Computed values

Compound  System  Method  Remark  Result
O vacancy with added 2 F near the interface of La-doped HfO2/SiO2 on Si(001)  depth 0.2 Å in the amorphous HfO₂, from interface 2 (the first interface between SiO₂ and HfO₂)  HISS  one site in one model; includes a wider rearrangement of the stack; a lower structure may be missing; not checked against measurements  energy gained on binding 2 isolated fluorine atoms, Fermi level at the VBM of Si 8.30 eV; binding energy relative to 2 free F atoms (positive if bound), Fermi level at mid-gap of Si 9.70 eV; binding energy relative to 2 atomic F (positive if bound), EF = E_VBM + Eg of Si 11.11 eV
V_O–2F complex near the interface of m-HfO₂(001) on a-SiO₂  z = 6.2 Å into amorphous SiO₂, with z = 0 at interface 1  HISS  one site in one model; not checked against measurements  passivation energy gain relative to 2 free F atoms (positive = bound), for charge 0 both with and without the added atoms 10.50 eV; binding energy (positive if bound) relative to 2 free F atoms (Fermi level at the CBM of monoclinic HfO2) 10.50 eV
missing oxygen atom with 2 added fluorine atoms near the interface of SiO₂ with the polar faces of GaN  1.4 Å deep in a-SiO₂ on N-face GaN (0001̄), interface 2  HSE  one site in one model; includes a wider rearrangement of the stack; not checked against measurements  binding energy relative to 2 free F atoms (positive if bound), Fermi level at the VBM of GaN 4.48 eV; binding energy relative to 2 free F atoms (positive if bound), Fermi level at mid-gap of GaN 7.69 eV
an O vacancy with added 2 F near the interface of amorphous Al2O3 on β-Ga2O3(-201)  1.1 Å into the β-Ga2O3 from interface 1  r²SCAN  one site in one model; includes a wider rearrangement of the stack; not checked against measurements  passivation energy gain relative to 2 free F atoms (positive = bound), for charge +2 both with and without the added atoms 7.15 eV; binding energy (positive if bound) relative to 2 free F atoms (Fermi level at the VBM of β-Ga2O3) 7.15 eV
S vacancy decorated with 2 F atoms in the interfacial region of amorphous Al₂O₃ on monolayer MoS₂  interface 1, 1.5 Å deep in the monolayer MoS₂  r2SCAN+rVV10  one site in one model; includes a wider rearrangement of the stack; its depth differs with its charge; not checked against measurements  passivation energy gain relative to 2 free F atoms (positive = bound), for charge 0 both with and without the added atoms 8.39 eV; binding energy (positive if bound) relative to 2 free F atoms (Fermi level at the VBM of monolayer MoS2) 8.39 eV; binding energy (positive if bound) relative to 2 free F atoms (Fermi level at mid-gap of monolayer MoS2) 8.39 eV
V_O–2F complex near the interface of a-La₂O₃ on a-HfO₂  z = 0.5 Å into amorphous HfO₂, with z = 0 at interface 1  HISS  one site in one model; a lower structure may be missing; includes a wider rearrangement of the stack; not checked against measurements  binding energy against dissociation into 2 free F atoms (positive = bound), at EF = EV + Eg/2 of amorphous La₂O₃ 10.58 eV